Calculated properties

At the HSE06 level, Ir2Pt (Cmcm, no. 63) shows a density of states N(E) averaged over approximately E_F ± 0.4 eV of 0.852 states/eV per atom. At the HSE06 level, neutral niobium on the aluminum site (Nb(Al)) in NbPd2Al (P4/mmm, no. 123) (32-atom cell) shows a density of states N(E) averaged over approximately E_F ± 0.4 eV of 0.559 states/eV per atom. According to HISS, a neutral zinc vacancy defect (Vac(Zn)) (next to 2 Pt and 1 Zn) in Y2PtZn3 (Pmm2, no. 25) (24-atom cell) has a density of states N(E) averaged over approximately E_F ± 0.4 eV of 0.528 states/eV per atom. At the rVV10 level, L12 TaCo3 shows a density of states N(E) averaged over approximately E_F ± 0.4 eV of 1.103 states/eV per atom. At the PBEsol level, Y3Ru3Zn8 (C2/m, no. 12) shows a density of states N(E) averaged over approximately E_F ± 0.4 eV of 0.604 states/eV per atom. According to BLYP, LaScAl2 (Fm-3m, no. 225) has a density of states N(E) averaged over approximately E_F ± 0.4 eV of 0.542 states/eV per atom. According to HSE12s, a neutral Ag vacancy (site 2 of 4) in Ag9In2Bi (P4/mmm) (24-atom cell) has a density of states N(E) averaged over approximately E_F ± 0.4 eV of 0.268 states/eV per atom. At the PBEsol+SOC level, Fe5Al3 (Im-3m) shows a density of states N(E) averaged over approximately E_F ± 0.4 eV of 1.038 states/eV per atom, a maximum site-projected spin moment of 2.124 Bohr magnetons and a maximum magnitude of the site-projected orbital moment of 0.045 Bohr magnetons. According to HSE06, SrMg2Y (P4/mmm) has a density of states N(E) averaged over approximately E_F ± 0.4 eV of 0.750 states/eV per atom. According to PBEsol, a neutral Ga vacancy in MgLaGa2Al (I-4m2) (25-atom cell) has a density of states N(E) averaged over approximately E_F ± 0.4 eV of 0.391 states/eV per atom. According to r2SCAN+rVV10, a vanadium atom occupying a chromium lattice site in Cr4Fe5 (I4/mmm, no. 139) (1 in 12) (remark: doubtful) has a density of states N(E) averaged over approximately E_F ± 0.4 eV of 0.595 states/eV per atom, a spin polarisation of the electronic states near the Fermi level of 10.84 %, a net spin magnetic moment per cell of 35.1 Bohr magnetons and a maximum site-projected spin moment of 2.638 Bohr magnetons. At the HSE12s level, neutral nitrogen in an interstitial position (N(i)) in Ba2GaBi5 (I4mm, no. 107) (32-atom cell) shows a density of states N(E) averaged over approximately E_F ± 0.4 eV of 0.398 states/eV per atom. At the HSE06 level, a bismuth atom occupying a tantalum lattice site (Bi(Ta)) in L12 TaRh3 (1 in 8) shows a density of states N(E) averaged over approximately E_F ± 0.4 eV of 0.386 states/eV per atom. At the r2SCAN level, As substituting for Sb (5-fold site) in La2Pd4AgSb3 (C222) (1 in 9) shows a density of states N(E) averaged over approximately E_F ± 0.4 eV of 0.393 states/eV per atom. According to r2SCAN+SOC, Y4Pd3Cu (Pmm2, no. 25) has a density of states N(E) averaged over approximately E_F ± 0.4 eV of 0.648 states/eV per atom. According to r2SCAN, a tin atom occupying an aluminum lattice site (Sn(Al)) in L21 Co2FeAl (1 in 8) (remark: doubtful) has a density of states N(E) averaged over approximately E_F ± 0.4 eV of 0.320 states/eV per atom and a spin polarisation of the electronic states near the Fermi level of 11.83 %.